Calculated properties

Within RPBE-D3//r2SCAN+rVV10, RuO4 on Si(111) terminated by one CH3 group per surface Si atom (non-dissociative adsorption, θ = 0.87 nm⁻²) (remark: not checked against measurements; the gap nearly closes, so it's sensitive to the cell and method; at best metastable, as a reacted form is lower in r2SCAN+rVV10) is found to have a binding energy to the surface (negative if bound) of -0.58 eV.

Within r2SCAN ΔSCF on r2SCAN+rVV10 geometries, a Si atom (bonded to 4 Cl) of intact adsorbed SiCl4 on bare C54-TiSi2(001) (coverage 0.64 per nm²) (remark: its lab check passed, but had no case like this; the thin slab distorts; the surface is metastable, as it has a lower form; at best metastable, as a reacted form is lower) is found to have a Si 2p3/2 binding energy (referenced to the Fermi level, calibrated to one measured line) of 103.51 eV, a Si 2p3/2 core-level shift with respect to the substrate line of 4.53 eV, a Si 2p3/2 initial-state shift vs. the substrate line of 4.79 eV and a final-state (screening) contribution to the Si 2p3/2 binding energy shift from the substrate line of -0.26 eV.

Ta(NMe2)5 adsorbed on bare cubic TaN(100), distorted (non-dissociative adsorption, θ = 0.65 nm⁻²) was studied in rev-vdW-DF2 (remark: the same calculation in r2SCAN+rVV10 missed its lab check; partly dissociated, with a bond stretched by over 18%; the thin slab distorts; the surface is metastable, as it has a lower form), where its binding energy to the surface (negative if bound) equals -2.19 eV.

the oxidation of the Ge–Si bond in Ge(OSiH3)3-SiH3 (a cluster model of SiGe beneath its native oxide) by HO2⁻ in aqueous solution (extra explicit H2O: 3, etchant: 1 mol/L, reaction type: multistep oxidation) was studied in LC-ωPBE-D3(BJ)/SMD//B3LYP-D4 (remark: this method missed its lab check; in ωB97M-V/SMD it lies below a neighboring minimum, so is no barrier from that side), where its free energy of the third transition state (Ge-Si bond breaking) with respect to the isolated reactants at 25 °C equals 7.3 kJ/mol.

gaseous Mo(CO)4(CNMe) (name: tetracarbonyl(methyl isocyanide)molybdenum) was studied in PBE0-D3(BJ)//ωB97X-D3(BJ) (remark: not checked against measurements), where its adiabatic ionization energy equals 7.44 eV, its vertical electron affinity equals 1.21 eV, its adiabatic EA equals 1.51 eV and its negative-ion vertical detachment energy equals 1.97 eV.

A Cl atom (bonded to Al) of intact adsorbed AlCl3 on clean surface of InGaZnO4 in the amorphous phase (0.86 nm⁻² coverage) was studied in HSE06 ΔSCF on r2SCAN+rVV10 geometries (remark: its lab check passed, but had no case like this; one small patch, and a learned potential made the glass), where its Cl 2p3/2 core ionization energy (relative to the vacuum level of the surface with no adsorbate, calibrated using one experimental peak) equals 204.31 eV.

Within PBE0-D3(BJ)//ωB97X-D3(BJ), the gas-phase dissociative electron attachment e⁻ + InCl(NEt2) → InCl + NEt2⁻ (remark: not checked against measurements) is found to have a thermodynamic threshold (T = 0 K) of -0.03 eV.

epitaxial Ru strained to the in-plane lattice of Rh(100) was studied in RPBE (remark: the same calculation in r2SCAN+rVV10 missed its lab check on wetting), where its incremental formation energy per atom of layer 1 vs. unstrained bulk metal (negative values indicate wetting) equals 0.47 eV, its incremental formation energy per atom of layer 2 vs. unstrained bulk metal equals -0.03 eV, its incremental formation energy per atom of layer 3 vs. unstrained bulk metal equals 0.16 eV, its excess surface energy of the monolayer-covered substrate over the bare substrate, bulk-metal reference equals 1.02 J m⁻², its E_b(1 ML) = (E_slab + N E_atom − E_ML/slab)/N equals 5.50 eV and its energy per atom to bury the first monolayer beneath the top substrate layer equals -0.51 eV.